Computed values

crystal & symmetry & expt. & theory & remark & result \\
\hline
triclinic MgSO$_4$·4H$_2$O & P1 & MgSO4(H2O)4 (P21/c): formation enthalpy = -2495.3 kJ/mol (298 K) & r2SCAN+rVV10 & - & formation energy -1.44 eV/atom \\
orthorhombic CsNb$_2$Cl$_7$ & Fdd2 & - & r2SCAN+rVV10 & - & density 3.61 g/cm³; energy above competing phases 83 meV/atom; cohesive energy 4.10 eV/atom \\
rhombohedral FeNF$_3$ & R$\bar{3}$m & - & r2SCAN+U & - & largest atomic moment 4.10 μB; magnetisation 0.00 T; lead of parallel spins over the best other order -84 meV per magnetic atom \\
tetragonal BaPr$_2$MnS$_5$ & I4/mcm & - & GGA-PBE & - & density 4.85 g/cm³; energy above competing phases 7 meV/atom \\
tetragonal Co$_5$Pd & P4/nmm & - & r²SCAN & the magnetic order is undecided & net magnetic moment 1.67 μB/atom \\
KLiSiF6 & F-43m & - & GGA-PBE & - & formation energy -3.09 eV/atom \\
MnCuAs & Pnma & - & GGA-PBE & - & volume 14.8 Å³/atom \\
orthorhombic Fe$_2$VO$_5$ & Cmc2$_1$ & - & r2SCAN+U & - & volume 11.3 Å³/atom \\